DFT results

With DFT-r2SCAN, we obtain for Ba3Sn8Bi (P3m1) a colour CIELAB (L*) of 85, a colour CIELAB (a*) of 0.00, a colour CIELAB (b*) of 3 and a colour CIELAB (C*) of 3.